{"formula": "B₃S₄F", "sg": "P3₁21, no. 152", "xc": "DFT-HSE06", "theoretical least direct gap [eV]": 4.11}
{"formula": "AgCd2GaSe2S2", "sg": "Cm", "xc": "r2SCAN+rVV10", "volume [Å³ per atom]": 24.6}
{"formula": "Zn₃Ge₇P₆", "sg": "P4̄m2, no. 115", "xc": "DFT-r2SCAN", "shear modulus [GPa]": 55, "Young's modulus [GPa]": 133}
{"formula": "NaLiAl₃SbTe₄", "sg": "P1, no. 1", "xc": "DFT-HSE06", "theoretical band gap [eV]": 2.65}
{"formula": "MgCd3S4", "sg": "Pmn21", "xc": "the study of doping limits (r2SCAN+rVV10, against HSE06's band edges)", "p-type doping limit above the valence-band top [eV]": 0.13, "n-type doping limit below the conduction-band bottom [eV]": -0.51}
{"formula": "CsHf24Sb20Te8", "sg": "P-6m2", "xc": "DFT-r2SCAN", "mean surface energy of the equilibrium shape [J/m²]": 0.22, "share of the equilibrium shape on its main form of face [%]": 81, "flatness of the equilibrium shape": 8, "elongation of the equilibrium shape": 1, "sphericity of the equilibrium shape": 0.49}
{"formula": "Ru₃Pt₂ (0001) surface", "sg": "P6₃/mmc, no. 194", "xc": "RPBE", "adsorption energy of O by RPBE [eV]": 2.15}
{"formula": "AlSi₇C₇N (010) surface", "sg": "Pmn2₁, no. 31", "xc": "HSE06, as a correction to r2SCAN+rVV10", "remark": "from the mean of two faces 0.3 eV apart; about 0.3 eV less on a face of like energy", "ionisation energy by HSE06 [eV]": 6.03, "electron affinity by HSE06 [eV]": 2.75}